First-principles data

| compound | symmetry | theory | remark | energy of mixing from AgNCO and AgNCS in the P21/m structure [meV/atom] |
|---|---|---|---|---|
| Ag$_2$N$_2$C$_2$SO | #6 | LDA | doubtful: it includes the strain energy of another functional's geometry | 30.2 |